Computed values

Calculations on a (001) slab of ordered CoGe₀.₅Si₀.₅ [P2₁, #4] (13.7 Å slab) with PBEsol (remark: doubtful: it includes the strain energy of another functional's geometry) yield a surface energy γ of 2.23 J m⁻².

With PBE, we obtain for a (11-20) slab of WC-type tantalum mononitride (5.9 Å slab) (remark: doubtful: it includes the strain energy of another functional's geometry) a surface energy γ of 3.22 J m⁻².

Experiment gives CdO (Fm-3m) a mean surface energy of 0.5 J/m² (rough surface enthalpy from heat of dissolution of powder, heat of solution calorimetry). With LDA, we obtain for a (110) slab of CdO (cadmium(II) oxide) [F-43m, #216] (10.6 Å slab) a surface energy γ of 0.98 J m⁻².

With PBE, we obtain for a (10-10) slab of wurtzite cadmium(II) selenide (3.7 Å slab) (remark: doubtful: it includes the strain energy of another functional's geometry) a surface energy γ of 0.19 J m⁻².

Calculations on a (100) slab of TaWGe₂Si₂ [C2/m, #12] (16.4 Å slab) with MACE-MPA-0 (machine-learned potential) yield a surface energy γ of 1.52 J m⁻².

Calculations on a (001) slab of tetragonal lead(II) tungstate (11.9 Å slab) with r2SCAN yield a surface energy γ of 0.35 J m⁻².

Calculations on a (11-20) slab of Ga₂AlAs₂Sb [P3m1, #156] (10.4 Å slab) with PBE yield a surface energy γ of 0.51 J m⁻².

With PBE, we obtain for the (100) surface of Si5C [Imm2] (5.3 Å film) (remark: doubtful: it includes the strain energy of another functional's geometry) a surface energy γ of 1.39 J m⁻².

With MACE-MPA-0 (machine-learned potential), we obtain for a (110) slab of TiNb intermetallic [I4₁/amd, #141] (9.1 Å slab) a surface energy γ of 1.73 J m⁻².

With MACE-MPA-0 (machine-learned potential), we obtain for a (10-10) slab of CoAl₂ intermetallic [P-3m1, #164] (9.5 Å slab) a surface energy γ of 1.14 J m⁻².

With PET-OMat-S (machine-learned potential), we obtain for the (100) surface of PbSnSe2 [P4/nmm] (6.5 Å film) a surface energy γ of 0.38 J m⁻².

With PBEsol, we obtain for a (11-20) slab of MgZrO₃ (magnesium zirconium trioxide) [R3c, #161] (5.3 Å slab) (remark: doubtful: it includes the strain energy of another functional's geometry) a surface energy γ of 1.27 J m⁻².

With MACE-MPA-0 (machine-learned potential), we obtain for a (110) slab of ordered Ta₀.₅Nb₀.₅C [P4/mmm, #123] (4.5 Å slab) a surface energy γ of 1.86 J m⁻².

With PBE, we obtain for a (100) slab of Pt₂Ni₃ intermetallic [C2/m, #12] (11.2 Å slab) a surface energy γ of 2.05 J m⁻².

Calculations on a (100) slab of MgZn₂S₂Se [I-4m2, #119] (6.0 Å slab) with PBE+D3(BJ) (remark: doubtful: it includes the strain energy of another functional's geometry) yield a surface energy γ of 0.75 J m⁻².

Experimentally, Ag (Fm-3m) has a mean surface energy of 1.14 J/m² (crystal-vapour). Calculations on a (10-11) slab of Ag (elemental silver) [R-3m, #166] (7.4 Å slab) with SCC-DFTB (tight binding) yield a surface energy γ of 1.11 J m⁻².

With EAM (force field), we obtain for the (11-20) surface of AlCu [P-6m2] (6.9 Å film) a surface energy γ of 1.43 J m⁻².

With PBE, we obtain for a (10-11) slab of NiAl₄ intermetallic [R-3m, #166] (9.8 Å slab) a surface energy γ of 1.07 J m⁻².

Calculations on a (010) slab of marcasite-type osmium diphosphide (17.7 Å slab) with AM05 (remark: doubtful: it includes the strain energy of another functional's geometry) yield a surface energy γ of 2.16 J m⁻².

Calculations on a (10-11) slab of Mn₄Cu intermetallic [R-3m, #166] (8.5 Å slab) with PET-OMat-S (machine-learned potential) yield a surface energy γ of 2.38 J m⁻².

Calculations on a (010) slab of calcium silver silicide (Ca₂AgSi) [Amm2, #38] (3.9 Å slab) with LDA (remark: doubtful: it includes the strain energy of another functional's geometry) yield a surface energy γ of 0.80 J m⁻².

Calculations on a (11-20) slab of FeMnSSe [R3m, #160] (3.5 Å slab) with SevenNet-l3i5 (machine-learned potential) yield a surface energy γ of 0.05 J m⁻².

Calculations on a (11-20) slab of CrMoCN [P-6m2, #187] (5.5 Å slab) with r2SCAN (remark: doubtful) yield a surface energy γ of 2.93 J m⁻².

With PBEsol, we obtain for the (010) surface of alpha-PbF2 [Pnma] (5.8 Å film) a surface energy γ of 0.36 J m⁻².

Calculations on a (100) slab of hafnium gallium silicide (Hf₂GaSi) [Pmn2₁, #31] (7.4 Å slab) with PET-OMat-S (machine-learned potential) yield a surface energy γ of 1.91 J m⁻².

Calculations on a (100) slab of tungsten molybdenum nitride (WMoN) [I-4m2, #119] (6.3 Å slab) with PBEsol yield a surface energy γ of 2.31 J m⁻².

Calculations on the (10-11) surface of Sn4As3 [R-3m] (10.6 Å film) with PBE+D3(BJ) yield a surface energy γ of 0.72 J m⁻².

Calculations on a (11-20) slab of InGaZnO₄ (indium gallium zinc oxide) [R3m, #160] (5.0 Å slab) with AM05 (remark: doubtful: it includes the strain energy of another functional's geometry) yield a surface energy γ of 1.23 J m⁻².

With PET-OMAD-S+D3(BJ) (machine-learned potential), we obtain for a (11-20) slab of In₂S₃ (indium sulphide) [R-3, #148] (12.9 Å slab) a surface energy γ of 0.68 J m⁻².

With revPBE, we obtain for a (11-20) slab of layered LiMoO₂ [R-3m, #166] (4.1 Å slab) (remark: doubtful: it includes the strain energy of another functional's geometry) a surface energy γ of 1.53 J m⁻².

Calculations on the (010) surface of CuAu [C2/m] (13.7 Å film) with PBE yield a surface energy γ of 1.09 J m⁻².

With PBEsol, we obtain for the (0001) surface of D019 WCo3 [P63/mmc] (4.0 Å film) a surface energy γ of 3.01 J m⁻².